At the ωB97M-V/SMD//B3LYP-D4 level, the Si–O bond-breaking reaction of Si(OSiH₃)₃-OH (SiO₂ cluster model) in water with NH₂OH as the O-nucleophile (3 additional explicit water molecules, 1 M etchant, associative mechanism) (remark: this method missed its lab check; the change with temperature is unreliable) shows an activation free energy at 80 °C (largest rise from the reactants or any earlier minimum) of 88.5 kJ mol⁻¹ and a log10 of the Eyring rate constant per bond (s⁻¹) at 80 °C and 1 M etchant of -0.2.
According to r2SCAN + T-matrix and Boltzmann transport, a substitutional As impurity at the Zn site in wurtzite ZnO (+1 charge state, 1 × 10²⁰ defects per cm³, excluding phonon scattering by free carriers) (remark: this method missed its lab check on dopants that give free carriers) has a mean phonon-defect scattering rate at 1.5 THz (mass perturbation only) of 0.023 ns⁻¹, a mean phonon-defect scattering rate at 2 THz (mass perturbation only) of 0.090 ns⁻¹, a mean phonon-defect scattering rate at 3 THz (mass perturbation only) of 1.3 ns⁻¹ and a mean phonon-defect scattering rate at 4 THz (mass perturbation only) of 1.5 ns⁻¹.
According to optB88-vdW//rev-vdW-DF2, the reaction 1/2 [RhCl(PF3)2]2(g) + 1/6 (CH3)2NNH2(g) → Rh(s) + 2 PF3(g) + 1/3 HCN(g) + HCl(g) (remark: this method missed its lab check, putting depositions too far uphill) has an electronic energy change of the reaction, ΔE of 1.60 eV, a ΔG_rxn (200 °C, each gas at 1 bar) of -0.65 eV, a ΔG_rxn (300 °C, each gas at 1 bar) of -1.06 eV and a ΔG_rxn (400 °C, each gas at 1 bar) of -1.46 eV.
According to DFT-HSE06, a substitutional O atom in diamond (C) (charge -1, spin 1/2, about Cs symmetry, nucleus: C with 4 C at 1.54 to 1.55 Å, 2.51 Å from the atom with the most spin, mean of 2 alike) has an A(¹³C) principal value (smallest in magnitude) of 15.9 MHz, a principal ¹³C hyperfine coupling constant of intermediate magnitude of 16.1 MHz, a largest-magnitude principal value of the ¹³C hyperfine tensor of 20.4 MHz and a core polarisation term of the ¹³C isotropic HFCC of -0.78 MHz.